DFT (PBEsol) run on Cd2SnO4 (Pbam), -1.2% biaxial strain in the (100) plane finished: lowest zone-centre optic mode frequency (negative when imaginary) = 74.08 cm^-1
DFT (PBEsol) run on Sn2CSi5 (Cmm2) finished: lowest zone-centre optic mode frequency (negative when imaginary) = 72.45 cm^-1